* plasma-free ALD of Rh metal on Rh(100) with the Rh(I) precursor CpRh(CO)2 and O2, doses: 10 Pa for 2 s then 100 Pa for 10 s, with 5 s purges: a mean-field microkinetic model on optB88-vdW//rev-vdW-DF2 (worse than guessing on published processes) (remark: this model missed its lab check; the precursor already loosens a ligand as it lands; the model has no sink for the precursor's carbon, so any that stays limits growth; saturation is unsure, as dense layers rebuild the surface; no growth of Rh, with solid RhO2 favoured; that may be false, as this functional puts deposition too far uphill) net Rh GPC at 100 °C 0.00 atoms/nm²